hydroxylated α-cristobalite SiO2(101) (single silanols, 4.9 OH/nm²), reaction O-SiH3* + iPrOH → O-SiH2(OiPr)* + H2 (co-reactant's ligand exchange; following O-H* + SiH3(NiPr2) → O-SiH3* + HNiPr2; the grafted Si is bonded to one O of the surface), 1.63 nm² cell
functional: transition-state theory on HSE06-D3(BJ)//r²SCAN+rVV10 with a CCSD(T) cluster correction
remark: r2SCAN+rVV10 missed its lab check on barriers; a higher saddle may lie on the way
base-10 logarithm of the forward reaction rate constant (s⁻¹) from the adsorbed complex at 300 °C: -2.0
base-10 logarithm of the forward reaction rate constant (s⁻¹) from the adsorbed complex at 400 °C: 0.0